Simulation summary

r2SCAN+rVV10 on rescaled r2SCAN geometries run on nickel monoaluminide (NiAl) (Pm-3m), carbon trapped by the aluminum vacancy (remark: not checked against measurements; the lone vacancy reconstructs, with one Ni atom moved from its own site to a site of Al) finished: common logarithm of the vacancy content per matrix atom that puts half of the C in C–vacancy complexes at 100 °C = -18.2, common logarithm of the vacancy content per matrix atom that puts half of the C in C–vacancy complexes at 400 °C = -10.1, common logarithm of the vacancy content per matrix atom that puts half of the C in C–vacancy complexes at 800 °C = -6.4
r2SCAN+rVV10 on rescaled r2SCAN geometries run on Ti2N (P42/mnm), C trapped at a vacancy of Ti (remark: not checked against measurements; the lowest interstitial has a host atom off its site, which may take a high barrier to reach; in the undisturbed crystal it would dissolve less, bind to vacancies much more strongly and perhaps move faster) finished: common logarithm of the vacancy content per matrix atom that puts half of the C in C–vacancy complexes at 100 °C = -2.3, common logarithm of the vacancy content per matrix atom that puts half of the C in C–vacancy complexes at 400 °C = -1.3, common logarithm of the vacancy content per matrix atom that puts half of the C in C–vacancy complexes at 800 °C = -0.8
PBEsol on rescaled r2SCAN geometries run on OsAl (Pm-3m), carbon trapped by the aluminum vacancy (remark: not checked against measurements; the lone vacancy reconstructs, with one Os atom moved from its own site to a site of Al) finished: common logarithm of the vacancy content per matrix atom that puts half of the C in C–vacancy complexes at 100 °C = -10.2, common logarithm of the vacancy content per matrix atom that puts half of the C in C–vacancy complexes at 400 °C = -5.6, common logarithm of the vacancy content per matrix atom that puts half of the C in C–vacancy complexes at 800 °C = -3.5
r²SCAN run on tungsten (W) (Im-3m), C–vacancy complex (remark: not checked against measurements) finished: common logarithm of the vacancy content per matrix atom that puts half of the C in C–vacancy complexes at 100 °C = -28.9, common logarithm of the vacancy content per matrix atom that puts half of the C in C–vacancy complexes at 400 °C = -16.2, common logarithm of the vacancy content per matrix atom that puts half of the C in C–vacancy complexes at 800 °C = -10.3
r²SCAN run on molybdenum (Mo) (Im-3m), C–vacancy complex (remark: not checked against measurements) finished: common logarithm of the vacancy content per matrix atom that puts half of the C in C–vacancy complexes at 100 °C = -22.9, common logarithm of the vacancy content per matrix atom that puts half of the C in C–vacancy complexes at 400 °C = -12.8, common logarithm of the vacancy content per matrix atom that puts half of the C in C–vacancy complexes at 800 °C = -8.2
PBEsol on rescaled r2SCAN geometries run on titanium disilicide (TiSi2) (Fddd), carbon trapped by the silicon vacancy (remark: not checked against measurements) finished: common logarithm of the vacancy content per matrix atom that puts half of the C in C–vacancy complexes at 100 °C = -19.9, common logarithm of the vacancy content per matrix atom that puts half of the C in C–vacancy complexes at 400 °C = -11.2, common logarithm of the vacancy content per matrix atom that puts half of the C in C–vacancy complexes at 800 °C = -7.2
PBEsol on rescaled r2SCAN geometries run on ZrN (Fm-3m), C trapped at a vacancy of Zr (remark: not checked against measurements) finished: common logarithm of the vacancy content per matrix atom that puts half of the C in C–vacancy complexes at 100 °C = -13.7, common logarithm of the vacancy content per matrix atom that puts half of the C in C–vacancy complexes at 400 °C = -7.5, common logarithm of the vacancy content per matrix atom that puts half of the C in C–vacancy complexes at 800 °C = -4.7
r²SCAN run on iridium monosilicide (IrSi) (Pnma), carbon trapped by the silicon vacancy (remark: not checked against measurements) finished: common logarithm of the vacancy content per matrix atom that puts half of the C in C–vacancy complexes at 100 °C = -26.0, common logarithm of the vacancy content per matrix atom that puts half of the C in C–vacancy complexes at 400 °C = -14.8, common logarithm of the vacancy content per matrix atom that puts half of the C in C–vacancy complexes at 800 °C = -9.5